Calculated properties

Calculations on MnZnO2 (P3m1) (+1.6% uniaxial strain along [1-100]) with PBEsol (remark: not the ground state) yield a magnetic moment of 1.2 Bohr magnetons per atom.

Calculations on Ga3AlN3P (#8) (-2% uniaxial strain along [001]) with PBEsol yield an electronic DOS in a window of about ±0.2 eV centered on the Fermi energy of 0.016 states/eV per atom, an E(ε) − E(0) of 3.328 meV atom⁻¹ and a uniaxial tensile stress (negative in compression) of -4.022 GPa.

With rev-vdW-DF2, we obtain for WMo3Te8 (Imm2) a calculated direct gap Eg,dir of 0.926 eV.

Calculations on GaIn3O6 (#8) (+0.8% biaxial strain in the (001) plane) with PET-OMAD-S (machine-learned potential) yield an E(ε) − E(0) of 0.734 meV atom⁻¹ and a mean in-plane stress σ∥ (positive = tensile) of 1.150 GPa.

With r²SCAN+D3(BJ), we obtain for In2SbBr (#8) a mh* (harmonic average over directions) of 0.429 m0.

Calculations on AlB3N4 (#44) (at 0.5 GPa) with PBE+D3(BJ) yield a calculated direct gap Eg,dir of 2.949 eV.

With PBE+D3(BJ), we obtain for BaZrO2I2 (#99) a lowest Γ-point phonon frequency excluding acoustic modes (imaginary reported as negative) of -48.10 cm⁻¹.

Calculations on a two-dimensional structure of molybdenum(IV) sulfide (on the lattice of TaS2) with PBEsol yield a mean distance to the closest neighbouring atom of 2.430 Å, a z_max − z_min of the atomic positions of 3.018 Å and a mean bond length between the Mo site and its 6 nearest neighbours of 2.430 Å.

Calculations on CuCoNi2 (F-43m) with PBEsol (remark: without LO-TO splitting) yield an ω_max(Γ) of 276 cm⁻¹.

With LDA, we obtain for TiZrN2 (#187) (+3% biaxial strain in the (10-10) plane) an atomic volume of 11 Å3/atom.

With PBEsol, we obtain for LiCo4PBi2 (#123) an a of 3.583 Å, a c-axis length of 11.79 Å, a volumetric mass density of 7.590 g/cm^3 and a mean distance to the closest neighbouring atom of 2.363 Å.

With PBEsol, we obtain for InGa3O6 (#8) (at 4.5 GPa) an atomic volume of 11 Å3/atom.